Calculations on the band of the C-C stretch of CH bonded to two C and Ru (mixed with the bend of CH bonded to two C and Ru; scissor of CH2 bonded to two C; one mode per cell) at the reacting site after the step Ru(chd)(CO)3 → Ru(chd)(CO)2* + CO (chd = 1,3-cyclohexadiene) on hydroxylated α-Al2O3(0001), with 15.3 bridging OH per nm² (1.4 nm² cell) with DFT-PBEsol (remark: not checked against measurements; the product may have lower forms) yield an infrared intensity I$_⊥$ (per cell, field perpendicular to the surface plane) of 1.8 km/mol.
With HSE06-D3(BJ)//r²SCAN+rVV10, we obtain for the reaction H* + H* → H2(g) (recombinative desorption; both atoms leave one Si atom) with both atoms from the first of two neighbouring top atoms that aren't dimerised (SiH-H and SiH-H) on hydrogen-terminated Si(001)-2×1 surface, in-plane strain −1.5% (positive = tensile) (surface cell area 2.29 nm²) (remark: not checked against measurements; includes a rearrangement after desorption) a desorption energy of the gaseous product of -0.13 eV.
With DFT-r2SCAN, we obtain for ZnTe (F-43m) at a substitutional Cl doping level of 2.8×10²⁰ cm⁻³ (Te-site dopant fraction x = 1.56%) (ordered neutral dopants, r2SCAN+rVV10 lattice parameters of the pristine host, spin-orbit coupling neglected) (remark: not checked against measurements) a conduction band edge shift ΔE$_c$ on doping (lowest split level) of -0.211 eV, an unfolded spectral weight of the lowest component of the split conduction band minimum of 63 %, a shift of the second-lowest split CBM level upon doping of 0.170 eV and a spectral weight of the second-lowest sublevel of the split CBM of 33 %.
Calculations on the band of the antisymmetric Si-O stretch of O bonded to two Si (one mode per cell) at the reacting site after the step O-SiMe3* + SiH2(NEt2)2 → O-SiH2(NEt2)* + SiMe3(NEt2) (earlier: SiMe3(NMe2) binds at O-H and loses NMe2 as HNMe2) on OH-terminated α-cristobalite SiO$_2$(101) with 4.9 single Si-OH groups per nm² (1.6 nm² supercell) with rev-vdW-DF2 (remark: not checked against measurements; the product may have lower forms) yield an infrared intensity I$_⊥$ (per cell, field perpendicular to the surface plane) of 170 km/mol.
Calculations on Mn on Ga's site next to a vacancy of N in wurtzite GaN (P63mc) (net spin 4 μB at charge +1 and 5 μB at charge 0, in a metastable form at charge +1) with HISS (remark: such values missed their lab check) yield a lattice relaxation energy in charge state +1, starting from the relaxed structure of charge state 0 of 0.49 eV, a Huang–Rhys factor S for relaxation in charge state +1 from the geometry of charge state 0 of 12, a ħΩ (charge +1, +1/0 configuration coordinate) of 33 meV, a lattice relaxation energy in charge state 0, starting from the relaxed structure of charge state +1 of 0.85 eV, a Huang–Rhys factor S for relaxation in charge state 0 from the geometry of charge state +1 of 22 and a ħΩ (charge 0, +1/0 configuration coordinate) of 35 meV.
With binary-encounter-Bethe (BEB) theory on G0W0 levels//ωB97X-D3(BJ), we obtain for gaseous ScI2 (name: scandium diiodide) (remark: not checked against measurements) a total electron-impact ionization cross section at 8 eV of 0.0301 Å², a total electron-impact ionization cross section at 10 eV of 0.296 Å², a total electron-impact ionization cross section at 12 eV of 2.61 Å², a total electron-impact ionization cross section at 15 eV of 5.98 Å², a total electron-impact ionization cross section at 20 eV of 9.83 Å² and a total electron-impact ionization cross section at 30 eV of 13.9 Å².
Calculations on an O atom (bonded to 4 In; 3.87 Å from the defect) at an O vacancy (charge 0; the missing O was bonded to 3 In; nearest metals In at 1.7 Å, In at 2.3 Å, In at 2.5 Å, In at 3.0 Å and In at 3.2 Å) in amorphous In-Zn-O with In:Zn = 2:1 with DFT-r2SCAN (remark: not checked against measurements; a learned potential made the glass; the structure isn't a minimum in HSE06; with the core hole its sign may differ) yield an O 1s binding energy shift without final-state effects, relative to the O average in the defect-free film of 0.54 eV and an O 1s BE shift (initial state only, same atom, defective minus pristine) of 0.02 eV.
Calculations on a surface O atom (bonded to Hf, and to Zr of the adsorbate; 0.1 Å above the adsorbate-free surface's top heavy atom) beside the adsorbed product of the step O-H* + O-Zr(OH)3* → (O)2Zr(OH)2* + H2O (earlier: ZrCl4 binds at O-H and loses Cl as HCl, then H2O replaces the grafted group's Cl with OH, releasing HCl (three times)) on monoclinic HfO$_2$($\bar{1}$11) hydroxylated to 2.3 bridged and 2.3 terminal OH groups/nm² (surface coverage 0.76 nm⁻²) with HSE06 ΔSCF on r²SCAN+rVV10 geometries (remark: its lab check passed, but had no case like this; the product may have lower forms) yield an O 1s binding energy (referenced to the vacuum level of the adsorbate-free surface, calibrated to one measured line) of 535.03 eV and an O 1s chemical shift referenced to the substrate's own O 1s line of -0.17 eV.
Calculations on an O atom (bonded to 4 In; 3.13 Å from the defect) at interstitial H (charge -1; as H on metal; nearest metals In at 1.8 Å, In at 2.8 Å, Zn at 2.9 Å, Ga at 3.2 Å and In at 3.2 Å) in amorphous In-Ga-Zn-O (In:Ga:Zn = 10:1:1) with DFT-r2SCAN (remark: not checked against measurements; a learned potential made the glass; usually not the lowest form at this charge; includes a lasting rearrangement of the glass; without the cell's charged background, about 0.2 eV higher per unit of positive charge; with the core hole its sign may differ) yield an O 1s binding energy shift without final-state effects, relative to the O average in the defect-free film of -0.15 eV and an O 1s BE shift (initial state only, same atom, defective minus pristine) of 0.06 eV.
Calculations on Al,Ta co-doped antipolar orthorhombic Pbca HfO$_2$ with 6.25% Al and 6.25% Ta on the cation sites (epitaxially strained to the (001) plane of the polar phase at +2% biaxial strain, in its own lowest-energy orientation, single Hf$_{28}$Al$_2$Ta$_2$O$_{64}$ SQS) with DFT (LDA) (remark: not checked against measurements) yield a shortest edge length of the pseudo-cubic unit cell of 4.837 Å, an intermediate pseudocubic lattice parameter of 5.040 Å and a pseudocubic long-axis length of 5.282 Å.
Calculations on Si on Y's site next to Si on Y's site in cubic Y2O3 (Ia-3) (charge +2, C1 symmetry, local vibrational mode: the 3rd highest of 8) with RPBE at r²SCAN's lattice (remark: its lab check passed, but had no case like this) yield a harmonic wavenumber ν̃ of 770 1/cm.
With r²SCAN+rVV10, we obtain for a lone Au ad-atom on Nb(100) a nearest-neighbor Nb distance at the lowest-energy site of 2.83 Å, an adatom z coordinate at its ground-state site, with the clean surface's topmost atom at z = 0 of 1.80 Å, a Bader charge at the lowest-energy site of -0.93 e and a magnitude of the Hirshfeld atomic spin population N↑ − N↓ of the adatom at the minimum-energy site of 0.00 Bohr magnetons.
Calculations on F on N's site with added H near the interface of Al2O3 on GaN(0001) (0.4 Å into the GaN from interface 1, the Ga face, (0001), of GaN against Al2O3) with HISS (remark: one site in one model; a metastable level in HSE06; includes a wider rearrangement of the stack; the same calculation in HSE06 missed its lab check) yield a (0/-1) charge transition level above the VBM of GaN of 3.09 eV.
With r²SCAN-D4/SMD//B3LYP-D4, we obtain for Hf–O bond cleavage of the Hf(OH)$_3$–OAl(OH)$_2$(H$_2$O) cluster (a doped/mixed HfO$_2$ model) by HF plus H$_3$O⁺ in water (3 more waters included explicitly, 1 mol dm⁻³ etchant with its components already associated, metal first takes up the new ligand) (remark: this method missed its lab check; the change with temperature is unreliable; the metal has fewer neighbors than in many solids, so may react far more easily than its film; the metal may hold too few waters; ωB97M-V's barriers on metals are below measured ones; forms with a further bridge, which can be much lower, were left out) a log₁₀(k$_{TST}$/s⁻¹) per bond (80 °C, [preassociated etchant] = 1 M) of 5.6.
Calculations on (111) cleavage through a layer of substitutional Sn on Cu sites in Cu (Fm$\bar{3}$m) (9.04 Sn atoms/nm² (1 per 2 primitive surface cells), charge-neutral supercell, cleaved between atomic layers 2.06 Å apart) with DFT-r2SCAN (remark: the guests by themselves already part the crystal) yield a decohesion energy without relaxation at a separation of 2.2 Å beyond the equilibrium interplanar spacing of 1.170 J/m² and a decohesion energy for complete rigid separation of 1.334 J/m².
Calculations on an added F atom (bonded to 1 Si at 1.68 Å; 1.1 Å into the amorphous SiO2 from the Si0.75Ge0.25/SiO2 interface at the channel's upper face) at an O vacancy with added F (charge -1; 0.6 Å into the amorphous SiO2 from the Si0.75Ge0.25/SiO2 interface at the channel's upper face) in a stack of HfO$_2$/SiO$_2$/Si$_{0.75}$Ge$_{0.25}$(001) (channel strained to Si) with r²SCAN ΔSCF on HSE06 geometries (remark: atoms' shifts narrowly missed their lab check; one small model of the interface; the alloy is an ordered stand-in) yield a F 1s BE referenced to the Si$_{0.75}$Ge$_{0.25}$ VBM (calibrated to a single experimental peak) of 684.07 eV.
With r²SCAN-D4/SMD//B3LYP-D4 with no outer waters, we obtain for the aqueous equilibrium [Hg(C2H5NO2)(OH)]⁺ + C2H4NO2⁻ + H2O ⇌ [Hg(C2H4NO2)2(H2O)2] (ligand, in any protonation state: glycinate) (remark: the same calculation in ωB97M-V/SMD missed its lab check; the method's mean absolute error on like measurements is 10.1 log units) a decadic logarithm of the complexation constant at 25 °C of 11.6.
With r²SCAN ΔSCF on r²SCAN+rVV10 geometries, we obtain for an N atom (bonded to 2 H and N) of intact adsorbed N2H4 on clean β-Si$_3$N$_4$(0001) slab (surface coverage 0.67 nm⁻²) (remark: its lab check passed, but had no case like this; the surface is metastable, as it has a lower form) a N 1s binding energy (referenced to the vacuum level of the adsorbate-free surface, calibrated to one measured line) of 406.35 eV, a N 1s chemical shift referenced to the substrate's own N 1s line of 3.72 eV, an initial-state contribution to the N 1s core-level shift relative to the substrate peak of 2.21 eV and a final-state relaxation term in BE(N 1s) − BE(substrate N 1s) of 1.51 eV.
Calculations on the aqueous cleavage of the Si-N bond of Si(NH2)F2-NHSiH3 (a cluster model of silicon nitride) by H2F3⁻ (3 further explicit waters, etchant at 1 mol/L, an alternative to the lowest path found, associative path) with ωB97M-V/SMD//B3LYP-D4 (remark: this method missed its lab check; rough, as a constrained structure stands in for a saddle; ωB97M-V's Si-N barriers are far below those from measured etch rates) yield a Gibbs free energy barrier at 25 °C (largest rise from the reactants or any preceding minimum) of 48.2 kJ/mol.
Calculations on the dissociation of adsorbed Ta(CH$_2$)(CH$_3$) to adsorbed Ta(CH$_3$) and CH$_2$ on N-terminated ε-TaN(10$\bar{1}$1) with optB88-vdW//rev-vdW-DF2 (remark: this method puts whole depositions too far uphill) yield an energy of reaction with all species adsorbed separately of 0.17 eV.
Calculations on a Zn atom (bonded to 4 O; 2.48 Å from the defect) at interstitial H (charge +1; as a hydroxyl; nearest metals Ga at 2.4 Å, Zn at 2.5 Å, Ga at 3.1 Å, Ga at 3.2 Å and Ga at 3.3 Å) in amorphous In-Ga-Zn-O (In:Ga:Zn = 1:4:1) with DFT-r2SCAN (remark: not checked against measurements; a learned potential made the glass; includes a lasting rearrangement of the glass; without the cell's charged background, about 0.2 eV higher per unit of positive charge; with the core hole its sign may differ) yield a Zn 1s binding energy shift without final-state effects, relative to the Zn average in the defect-free film of 0.18 eV and a Zn 1s BE shift (initial state only, same atom, defective minus pristine) of 0.09 eV.
Calculations on the removal of one surface atom as SiO(g) on initially bare NiSi(010), in the setting Pnma, whose b is the shortest axis, after adsorbing 28.3 O per nm² (1.13 nm² cell) with RPBE//r²SCAN+rVV10 (remark: not checked against measurements; a rebuilt layer, which a real surface needn't reach; an upper bound; r2SCAN+rVV10's magnetism here may be an artefact; the starting surface has a lower form) yield a lowest-energy removal cost among the sites examined, any ligands taken off the surface of 5.07 eV.
Calculations on Be at the Ga position in CuAu-type In$_{0.5}$Ga$_{0.5}$As (In and Ga in alternate (001) planes (the real alloy is mostly random), charge -1, D2d symmetry, local vibrational mode: the highest of 2, 2-fold degenerate) with DFT-r2SCAN yield a proportion of the vibrational mode's kinetic energy localised on the beryllium of the defect of 0.93.
Calculations on the gas-phase reaction Al(CH$_3$O)$_2$(CH$_3$) + CH$_3$OH → Al(CH$_3$O)$_3$ + CH$_4$ with ωB97X-D3(BJ) yield a ΔS of reaction at 1 bar and 298 K of -36.6 J/(mol K) and a zero-point energy correction to the reaction enthalpy of 0.2 kJ/mol.